DFT results

compound & space group & case & method & wire-grid polarizer extinction ratio at 365 nm [dB] & WGP transmission T (λ = 365 nm) [%] \\
\hline
Sr$_{3}$In & P6$_{3}$/m, No. 176 & gap: HSE06, wavelength: 365, period: 100, width: 30, height: 150 & Meep, on PBEsol & 14.0 & 58 \\
Y$_{4}$BS$_{3}$ & Cmmm, No. 65 & gap: HSE06, wavelength: 365, period: 100, width: 30, height: 150 & Meep, on PBEsol & 11.6 & 71 \\
ScIrGe & P-62m & - & Meep, on r²SCAN & 35.0 & 64 \\
Sc$_{3}$As$_{2}$S & Immm, No. 71 & - & Meep, on r²SCAN+rVV10 & 25.3 & 66 \\
LaRhCu & Imma, No. 74 & - & Meep, on r²SCAN & 33.4 & 66 \\
Sc$_{6}$AsS$_{5}$ & C2/m, No. 12 & - & Meep, on r²SCAN & 12.0 & 73 \\
Y$_{2}$IrSn$_{2}$ & C2/m, No. 12 & - & Meep, on r²SCAN & 26.3 & 65 \\
Ti4TaC4 & C2/m & - & Meep, on r²SCAN & 31.5 & 65 \\
MnIrSi & Pnma & - & Meep, on r²SCAN & 33.7 & 64 \\
Ca$_{3}$Au$_{2}$Bi & Pnma, No. 62 & - & Meep, on r²SCAN+rVV10 & 20.9 & 64 \\
Ca$_{4}$GaSi$_{3}$ & Pmm2, No. 25 & - & Meep, on r²SCAN & 27.1 & 65 \\
CuCd$_{2}$InSe$_{4}$ & Cm, No. 8 & - & Meep, on r²SCAN+rVV10 & 12.0 & 77 \\
BaTb$_{2}$Se$_{4}$ & Pnma, No. 62 & - & Meep, on r²SCAN with the gap of HSE06 & 5.0 & 89 \\
PdIn$_{3}$Sn$_{4}$ & I4/mmm, No. 139 & - & Meep, on r²SCAN+rVV10 & 29.0 & 82 \\
Hf$_{2}$TiCo$_{2}$Si$_{3}$ & Cmcm, No. 63 & - & Meep, on r²SCAN & 28.7 & 65 \\
tetragonal tin monophosphide & - & - & Meep, on r²SCAN+rVV10 & 35.6 & 69 \\
LiPr$_{4}$IrO$_{8}$ & Cmmm, No. 65 & - & Meep, on r²SCAN with the gap of HSE06 & 1.6 & 92 \\
Cu$_{2}$Mn$_{3}$O$_{8}$ & C2/m, No. 12 & - & Meep, on r²SCAN with the gap of HSE06 & 6.2 & 86 \\
black phosphorus & - & - & Meep, on r²SCAN+rVV10 & 24.5 & 64 \\
Ta$_{2}$NbB$_{4}$ & Immm, No. 71 & - & Meep, on r²SCAN & 31.7 & 65 \\
mcbirneyite (copper(II) orthovanadate) & - & - & Meep, on r²SCAN+U with the gap of HSE06 & 1.3 & 94 \\
Nd2Rh2Pd4B & P4/mmm & - & Meep, on r²SCAN & 33.8 & 65 \\
NaNbO$_{2}$ & P6$_{3}$/mmc, No. 194 & gap: G0W0, wavelength: 365, period: 100, width: 30, height: 150 & Meep, on r²SCAN with the gap of G0W0@r²SCAN & 16.5 & 73 \\
Sc$_{2}$VIr$_{5}$B$_{2}$ & P4/mbm, No. 127 & - & Meep, on r²SCAN & 43.2 & 62 \\
Hf4Fe2In5 & P2/m & - & Meep, on r²SCAN & 35.2 & 65 \\
Zr$_{2}$Nb$_{2}$C$_{3}$N & R$\bar{3}$m, No. 166 & - & Meep, on r²SCAN & 20.8 & 70 \\
Ru2Ir & Cmcm & - & Meep, on r²SCAN & 40.0 & 73 \\
diplatinum silicide (Pt$_{2}$Si) & P$\bar{6}$2m, No. 189 & - & Meep, on r²SCAN & 25.8 & 65 \\
ScCoB$_{4}$ & Pbam, No. 55 & - & Meep, on r²SCAN & 31.7 & 65 \\
BaW$_{2}$O$_{6}$ & Cmcm, No. 63 & gap: HSE06, wavelength: 365, period: 100, width: 30, height: 150 & Meep, on r²SCAN & 0.3 & 95 \\
Y$_{2}$Ni$_{5}$Zn$_{12}$ & R$\bar{3}$m, No. 166 & - & Meep, on r²SCAN & 26.0 & 66 \\
YFeSi & P4/nmm & gap: HSE06, wavelength: 365, period: 100, width: 30, height: 150 & Meep, on r²SCAN & 18.5 & 67 \\